First-principles data

Formula & Space group & System & Theory & Largest long-lived d-shell local moment in the paramagnetic state [μ_B] & max. d-shell μ$_{inst}$ [μ_B] \\
\hline
ZrMn$_{6}$Sn$_{6}$ & P6/mmm, no. 191 & point defect In$_\text{Sn}$ (site 2 of 3), 1 in 18 & PBEsol+DMFT & 2.394 & 2.900 \\